DFT results

We ran LAK on r²SCAN geometries on an In atom (bonded to 5 O; to 6 O without the defect; 2.74 Å from the defect) at interstitial H (charge -1; as H on metal; nearest metals In at 1.7 Å, Zn at 2.7 Å, In at 2.7 Å, Zn at 3.9 Å and Ga at 3.9 Å) in InGaZnO4 in a low-density amorphous state at 5.53 g/cm³ (remark: such values missed their lab check, which had only other elements; a learned potential made the glass; usually not the lowest form at this charge; includes a lasting rearrangement of the glass; the sign means little, as η is near 1) and found that its ¹¹⁵In NQCC (C_Q) is -196 MHz.

We ran r²SCAN with semicore states on an In atom (bonded to 5 O at 2.07 to 2.20 Å) in amorphous In-Ga oxide (In:Ga = 1:1) (defect-free, quenched sample 2) (remark: such values missed their lab check, which had only other elements; a learned potential made the glass) and found that its ¹¹⁵In NQCC (C_Q) is 185 MHz.

We ran HSE06 on r²SCAN geometries on an In atom (bonded to 5 O; to 6 O without the defect; 2.60 Å from the defect) at an O vacancy holding one H (charge +1; as H on metal; the missing O was bonded to 3 In and 1 Ga; nearest metals In at 2.1 Å, Ga at 2.1 Å, In at 2.4 Å, In at 2.6 Å and In at 3.3 Å) in amorphous oxide of In and Ga in the atomic ratio 2:1 (remark: such values missed their lab check, which had only other elements; a learned potential made the glass) and found that its ¹¹⁵In NQCC (C_Q) is -221 MHz.

We ran LAK on r²SCAN geometries on an In atom (bonded to 5 O at 2.08 to 2.28 Å) in amorphous In-Ga-Zn oxide (In:Ga:Zn = 2:2:1) (defect-free, quenched sample 1) (remark: such values missed their lab check, which had only other elements; a learned potential made the glass) and found that its ¹¹⁵In NQCC (C_Q) is -248 MHz.